Calculated properties

| Formula | Symmetry | System | Functional | Remark | Result |
|---|---|---|---|---|---|
| HgWN2 | No. 194 | - | GAM | - | D(E) averaged from about 0.2 eV below to about 0.2 eV above EF 0.531 states/eV per atom |
| ordered Cd0.4Zn0.6S0.6Se0.4 | No. 44 | +3% (010) biaxial strain | GGA-PBEsol | doubtful | average high-frequency dielectric constant 6.971; long-wavelength refractive index n∞ averaged over polarisation directions 2.640 |